DFT results

Task: estimate the DFT-r2SCAN result for TiVFe$_2$Ru$_4$ (space group P4/mmm, #123).
Answer: site magnetic moment (max.) 3.38 Bohr magnetons, volume magnetization μ$_{0M}$ 0.98 T, magnitude of the spin polarization at the Fermi level 66 % and energy change from FM to the most stable non-FM ordering 98 meV per magnetic atom

Q: What does r²SCAN+rVV10 give for FeScSe$_3$ (space group Ibam, #72)?
A: The site magnetic moment (max.) is 3.24 Bohr magnetons and the volume magnetization μ$_{0M}$ is 0.00 T.